Simulation summary

W<sub>3</sub>Ga (space group Pm-3n, no. 223) / DFT (LDA) / calculated electronic band gap: 0.00 eV
In<sub>4</sub>PSb<sub>3</sub> (space group R3m, no. 160), (0001) biaxial strain, ε = -3% / DFT (r2SCAN) / a-axis lattice constant: 4.388 Å / c: 45.19 Å / D<sub>calc</sub>: 5.657 g/cc / average nearest-neighbor distance: 2.695 Å / d<sub>min</sub>(Sb–first shell): 2.760 Å / maximum first-shell bond length around antimony: 2.836 Å
InAlPAs (space group Cm) / hybrid DFT (HSE06) / ΔE<sub>f</sub>: -0.50 eV/atom
LaAuGa6 (space group P4/mmm), at 5 GPa / r²SCAN+SOC / V/N: 18.6 A^3/atom
RuCuGaAl (space group F-43m, no. 216) / DFT (r2SCAN) / V/N: 13.2 A^3/atom
CdTe, uniaxial strain ∥ [110]: +4.5% / r²SCAN+D4 / calculated min. direct gap: 1.059 eV [experiment: unstrained CdTe (F-43m): band gap 1.5 eV (bulk)]
Y<sub>2</sub>GaC (space group R-3m, no. 166) / DFT-PBEsol (remark: without LO-TO splitting) / highest optical phonon frequency at Γ: 432 1/cm
Ge<sub>3</sub>Si (space group R3m, no. 160), (0001) biaxial strain, ε = -1% / rMS-RPBEl / V/N: 22.0 A^3/atom
AgMn<sub>2</sub>GaSe<sub>4</sub> (space group I-42m, no. 121) / DFT (r2SCAN) (remark: not the ground state; without LO-TO splitting) / highest optical phonon frequency at Γ: 239 1/cm
CdPbAsSb (space group Cc, no. 9) / TM / average DOS within approximately ±0.2 eV of the Fermi level: 0.081 states/eV per atom
AlB<sub>2</sub>PAs<sub>2</sub> (space group Imm2, no. 44), at 15 GPa / hybrid DFT (HSE06) / calculated min. direct gap: 1.812 eV
PbBi<sub>2</sub>S<sub>4</sub> (space group R-3m, no. 166) / r²SCAN+rVV10 / lowest Γ-point phonon frequency excluding acoustic modes (imaginary reported as negative): 31.04 1/cm
CsK<sub>2</sub>Tl<sub>3</sub>I<sub>6</sub> (space group Cm, no. 8) / DFT-PBEsol / V/N: 44.1 A^3/atom
RbAlSbH (space group R3m, no. 160) / DFT (r2SCAN) / hole effective mass m<sub>h</sub>* harmonically averaged over directions: 0.281 m_e
Ca<sub>2</sub>Ta<sub>2</sub>O<sub>7</sub> (space group P-1, no. 2), using the Ca<sub>2</sub>V<sub>2</sub>O<sub>7</sub> cell parameters / hybrid DFT (HSE06) / calculated electronic band gap: 5.78 eV
CaMgVI<sub>6</sub> (space group P312, no. 149) / r²SCAN+D3(BJ)+SOC / net spin moment: 0.33 μ_B/atom
MgPtPd<sub>2</sub> (space group P4/mmm, no. 123) / DFT (LDA) / Debye temperature Θ<sub>D</sub> from the average sound velocity: 314.7 K
CdZn5S4Se2 (space group P3m1), at 0.5 GPa / DFT (LDA) / V/N: 20.5 A^3/atom
Rb<sub>2</sub>MgCl<sub>4</sub> (space group I4/mmm, no. 139) / DFT (LDA) / V/N: 27.2 A^3/atom
Ti<sub>2</sub>Se<sub>3</sub>Te (space group P-6m2, no. 187) / r²SCAN+rVV10 / average DOS within approximately ±0.4 eV of the Fermi level: 0.554 states/eV per atom
SrPbCl<sub>4</sub> (space group P4/mmm, no. 123) / MS1 / calculated electronic band gap: 3.70 eV
Sn<sub>3</sub>Si<sub>5</sub> (space group R3m, no. 160) / rev-vdW-DF2 (remark: without LO-TO splitting) / highest optical phonon frequency at Γ: 450 1/cm
Ba<sub>2</sub>MgO<sub>2</sub>Cl<sub>2</sub> (space group C2/m, no. 12) / HSE06+BSE / refractive index n at 589 nm with electron-hole interaction: 1.988
Ba3Sb2O8 (space group R-3m), on the lattice of Ba3As2O8 / r²SCAN+D3(BJ) / lowest Γ-point phonon frequency excluding acoustic modes (imaginary reported as negative): -44.75 1/cm / average electronic part of the relative permittivity: 3.691 / long-wavelength index of refraction (isotropic average): 1.921 / birefringence (n<sub>e</sub> − n<sub>o</sub>): 0.057
TiNbO<sub>4</sub> (space group I-4m2, no. 119), uniaxial strain ∥ [001]: +2% / DFT-PBEsol / mean transverse normal strain: -0.544 %
TaSi<sub>2</sub>CGe<sub>2</sub> (space group Imm2, no. 44) / DFT (r2SCAN) / D<sub>calc</sub>: 6.161 g/cc / average nearest-neighbor distance: 2.162 Å / a-axis lattice constant: 3.172 Å / length of lattice vector b: 3.855 Å / c: 17.38 Å / mean Ta-site bond distance (CN = 2): 2.096 Å
CaNi<sub>2</sub>GaSi (space group I4mm, no. 107) / PET-OMat-S (machine-learned potential) / bulk modulus: 87 GPa
Ba<sub>2</sub>SrAs<sub>2</sub> (space group P-3m1, no. 164), (0001) biaxial strain, ε = -0.75% / PET-OMAD-S (machine-learned potential) / V/N: 34.8 A^3/atom
Cs<sub>2</sub>KCu<sub>3</sub>As<sub>2</sub> (space group R-3m, no. 166) / TM (remark: doubtful: the cell and its end members may not have kept one structure) / mixing energy relative to K<sub>3</sub>Cu<sub>3</sub>As<sub>2</sub> and Cs<sub>3</sub>Cu<sub>3</sub>As<sub>2</sub> in the R-3m structure: 60.99 meV per atom
MgTlSbCl<sub>6</sub> (space group P312, no. 149) / PET-OMat-S (machine-learned potential) / Voigt–Reuss–Hill shear modulus: 6.05 GPa / aggregate Young's modulus Y (VRH): 16.15 GPa / elastic stiffness c11: 32.24 GPa / elastic stiffness c12: 18.53 GPa / elastic stiffness c13: 11.03 GPa / elastic stiffness c33: 15.55 GPa
Zn<sub>3</sub>Se<sub>2</sub>S (space group Cmc2<sub>1</sub>, no. 36) / PET-MAD-S 1.6 (machine-learned potential) / ΔE<sub>f</sub>: -0.91 eV/atom
Ni<sub>5</sub>Al<sub>3</sub> (space group Cmmm, no. 65) / PBEsol+DMFT / maximum PM-phase persistent d-shell moment: 0.101 Bohr magnetons / instantaneous d-shell moment (maximum over sites): 0.987 Bohr magnetons / ratio of the quasiparticle effective mass to the band mass: 1.324